DFT results

According to PBE+D3(BJ), hexagonal Ga2SSe [P-6m2, No. 187] has an E_form of -0.64 eV/atom. According to r2SCAN+D3(BJ)-ATM, a nanosheet of monoclinic SSe7Sn4 [Pm, No. 6] (1-layer) has an E_form of -0.39 eV/atom. At the LDA level, a nanosheet of α-gallium germanium telluride (thickness of 2 layers) shows a cleaving energy of 0.20 J/m^2. At the WC level, a (001)-oriented surface of c-silicon (d_slab = 13.7 Å, hydrogen termination) shows an IP of 4.91 eV.